RPBE//r²SCAN+rVV10 gives a neutral C atom on As's site in clean GaAs(001)-c(4×4)β, strained by +3.0% in its plane (cell cross-section 1.35 nm² parallel to the surface) (remark: r2SCAN+rVV10 missed its lab check; may include the trapping of the dopant's carrier) a layer-8-to-surface segregation energy, negative if favored of 0.02 eV, a segregation energy from the eighth atomic layer to the second atomic layer (a fourfold site next to two anions) (negative if favourable) of -0.16 eV, a segregation energy from the eighth atomic layer to the second atomic layer (a threefold site next to one anion) (negative if favourable) of -0.11 eV, a segregation energy from the eighth atomic layer to the fourth atomic layer (negative if favourable) of -0.49 eV and a ΔE_seg from layer 8 to layer 6 (negative values favour segregation) of -0.03 eV.
r²SCAN+rVV10 predicts that a neutral Se atom on As's site in GaAs (001) (clean, c(4x4) beta reconstruction) (cell cross-section 1.28 nm² parallel to the surface) (remark: this method missed its lab check; may include the trapping of the dopant's carrier) has a layer-8-to-surface segregation energy, negative if favored of -0.08 eV, a segregation energy from the eighth atomic layer to the fourth atomic layer (negative if favourable) of -0.51 eV and a ΔE_seg from layer 8 to layer 6 (negative values favour segregation) of -0.15 eV.